Calculated properties

| formula | space group | case | theory | remark | result | observed |
|---|---|---|---|---|---|---|
| SrTeO4 | - | thin film exposing the (100) face, ca. 8 Å thick, outermost oxygen exchanged for selenium | vdW-DF3-opt2 | - | electron affinity 5.31 eV | - |
| Y2ScAu(010) surface | Imm2 | t_film = 10.2 Å | MS-B86bl | doubtful: it includes the strain energy of another functional's geometry | surface energy 0.96 J/m2 | - |
| ordered In0.8Ga0.2As0.2Sb0.8 | Imm2 | Va_{Sb}^× (site 3 of 4), 30 atoms per supercell, pure elements as reference | HSE | doubtful: it includes the strain energy of another functional's geometry | formation energy 2.68 eV | - |
| K2MnHgCl6 | P-1 | - | HSE | not the ground state | lattice constant a 6.941 Å; lattice constant b 7.450 Å; lattice constant c 7.134 Å; density 3.304 g/cm³; mean distance to the nearest neighbour 2.605 Å; shortest distance between two atoms 2.428 Å | - |
| IrSF | P3m1 | - | SevenNet-l3i5+D3(BJ) (machine-learned potential) | - | shear modulus (Hill average) 14.11 GPa; Young's modulus (Hill average) 38.88 GPa; elastic constant C11 131.2 GPa; elastic constant C12 90.42 GPa; elastic constant C13 24.94 GPa; elastic constant C33 44.63 GPa | - |
| Ti6CN2O3 | C2/m | (100) surface, 19.1 Å film | GGA-PBEsol | - | surface energy 1.47 J/m2 | - |
| Ag2Cu | P4/nmm | Pb_{Ag} (13-fold site), 1 out of 16 | PET-OMAD-S (machine-learned potential) | - | substitution energy 0.67 eV | - |
| Sn2SiGe4C | Pm | - | PET-OMat-S (machine-learned potential) | - | formation energy 0.32 eV/atom | - |
| AgNCO | R-3 | - | DFT-LDA | - | calculated widest gap near the Fermi level 2.768 eV; calculated gap between filled and empty levels 2.768 eV | - |
| Pd6AlSn2(10-10) surface | P-62m | t_film = 18.2 Å | GGA-PBEsol | - | density of states within about 0.2 eV of the Fermi level 0.337 states/eV per atom | - |
| CaPd6Bi | P4/mmm | - | optB88-vdW | - | density of states within about 0.4 eV of the Fermi level 0.532 states/eV per atom | - |
| WMo2NbC4 | Imm2 | - | OFR2 | - | density of states within about 0.4 eV of the Fermi level 0.418 states/eV per atom | - |
| Ta2MoSi2C5 | P3m1 | C_{Mo}^×, 40-atom simulation cell | r²SCAN | - | mean outward shift of the defect site's first shell of neighbours -0.418 Å; largest shift of a host atom 0.585 Å | - |
| YBiV2O8(100) surface | I-4m2 | t_film = 7.2 Å | HSE | - | ionization potential 8.10 eV | - |
| CdPb3SSeTe2 | Fmmm | - | r²SCAN | - | mean distance from Cd to its 6 nearest neighbours 3.151 Å | - |
| ordered PdGa0.25Al0.75 | R3 | N_{i}^×, 32 atoms per supercell, pure elements as reference | vdW-DF3-opt2 | doubtful: it includes the strain energy of another functional's geometry | formation energy 1.86 eV | - |
| ordered Al0.5Ga0.5PTe2Se2 | P1 | - | MACE-MPA-0 (machine-learned potential) | - | shear modulus (Hill average) 9.17 GPa; Young's modulus (Hill average) 23.51 GPa; highest zone-centre vibration of the computed cell 377.3 cm⁻¹; energy of mixing from AlPTe2Se2 and GaPTe2Se2 in the P1 structure -0.398 meV/atom; Poisson's ratio (Hill average) 0.282; longitudinal speed of sound in a polycrystal 2.640 km/s | - |
| LaFeF6(001) surface | Fm-3m | t_film = 4.3 Å | GGA-PBEsol | - | magnetic moment 0.62 μB/atom | - |
| SrPb4Se5(010) surface | Immm | t_film = 6.1 Å | HSEsol | - | calculated band gap 1.76 eV | - |
| Ga3Al4P7 | Imm2 | - | r²SCAN | - | lattice constant a 3.868 Å; lattice constant b 27.06 Å; lattice constant c 5.465 Å | - |
| V5P3 | P63/mcm | - | PBEsol+DMFT | - | largest lasting moment of a d shell in the paramagnet 0.313 μB; largest instantaneous moment of a d shell 1.909 μB | - |
| YScTi2O7 | C2 | - | GGA-PBEsol | - | mean electronic relative permittivity 4.462; long-wavelength refractive index (mean over directions) 2.112 | - |
| Sc4RuAg | P4/mmm | Pt substituting for Ru, 1 in 4 | PET-MAD-S 1.6 (machine-learned potential) | - | substitution energy -1.33 eV | - |
| BiSbSeTe2 | P2/m | - | PET-OMAD-S+D3(BJ) (machine-learned potential) | - | shear modulus (Hill average) 20.94 GPa; Young's modulus (Hill average) 54.48 GPa; highest zone-centre vibration of the computed cell 164.4 cm⁻¹; energy of mixing from Sb2SeTe2 and Bi2SeTe2 in the R-3m structure -0.258 meV/atom; Poisson's ratio (Hill average) 0.301 | - |
| Sb4STe5 | Cm | - | r2SCAN+D3(BJ) | doubtful: the gap is so narrow that the bands may be inverted | electron effective mass 0.17 m_e | - |
| CsGeTaS5(100) surface | P-1 | t_film = 13.2 Å | HSE | - | calculated smallest direct gap 2.251 eV | - |
| TiMoCu | P4/nmm | Cu_{Ti}^×, 24 atoms per supercell, pure elements as reference | vdW-DF3-opt1 | doubtful: it includes the strain energy of another functional's geometry | formation energy 1.35 eV | - |
| La2RuCo3 | P63/mmc | Ag_{Ru}, 1 out of 6 | r²SCAN | - | density of states within about 0.4 eV of the Fermi level 1.275 states/eV per atom | - |
| GeSe2 | I-42d | In substituting for Ge, 1 in 16 | HSE | - | calculated widest gap near the Fermi level 2.517 eV; calculated gap between filled and empty levels 0.000 eV | undoped GeSe2 (amorphous): optical gap 2.2 eV (optical absorption) |
| S | P32 | Mg_{S} (site 1 of 2), 1 out of 27 | HSE06+D3(BJ) | - | calculated widest gap near the Fermi level 2.651 eV; calculated gap between filled and empty levels 2.651 eV | undoped S (Fddd): band gap 2.65 eV (298 K) |
| FeCr2S4(010) surface | C2/m | t_film = 7.8 Å | SCAN+rVV10 | - | density of states within about 0.2 eV of the Fermi level 0.331 states/eV per atom; spin polarisation near the Fermi level 18.80 %; largest spin moment on one atom 2.675 μB | - |
| La2TaNbO8 | C2 | neutral Ta interstitial, 24-atom cell | r²SCAN | - | net spin moment of the cell 1 μB; largest spin moment on one atom 0.259 μB | - |